Computed values

With HISS+SOC, we obtain for CaRh3SiGe (space group P-6m2) a volume of 16.3 Å³/atom.
Calculations on ordered NaAl0.5Ga0.5S2 (space group I-4) with DFT-PBEsol yield a calculated smallest direct gap of 3.048 eV.
Calculations on AgNCO (space group Cmcm) (+2% biaxial strain in the (100) plane, other dimensions held) with HSE06+D3 (remark: doubtful: it relaxed to a cell whose proportions differ from the given one's by over 8%) yield a calculated smallest direct gap of 3.674 eV, an energy relative to the unstrained cell of 1.464 meV/atom and a mean in-plane stress, positive in tension of 1.034 GPa.
Calculations on RhNaKRbH6 (space group P3m1) with HISS+SOC yield a calculated band gap of 4.99 eV.
With DFT-r2SCAN, we obtain for MnCuYGe2 (space group I-4m2) (-1.5% uniaxial strain along [110]) a mean transverse strain of 0.421 %.
With optB86b-vdW, we obtain for ScLuLa2O6 (space group P21/c) (remark: doubtful: it includes the strain energy of another functional's geometry) a formation energy of -3.77 eV/atom.
With GFN1-xTB (tight binding), we obtain for Ti4WC4 (space group I4/m) (remark: without LO-TO splitting) a highest zone-center phonon frequency of 648 cm-1.
Calculations on Bi2SO6 (space group Ccce) with DFT-PBEsol yield a formation energy of -1.42 eV/atom.
With rev-vdW-DF2, we obtain for Ta2P3 (space group P-6m2) a formation energy of -0.66 eV/atom.
With DFT (LDA), we obtain for KNaO (space group Cmce) a calculated band gap of 1.40 eV.
Calculations on Sn2Li2TlCsS4 (space group Cm) with DFT-PBEsol yield a density of 4.576 g/cm³, a mean distance to the nearest neighbour of 2.591 Å, a lattice constant a of 14.90 Å, a lattice constant b of 3.916 Å, a lattice constant c of 9.438 Å and a β of the conventional cell of 109.2 °.
With DFT-r2SCAN, we obtain for eta-Ti3N2 (space group R-3m) (at 15 GPa) a change in volume of -5.813 %.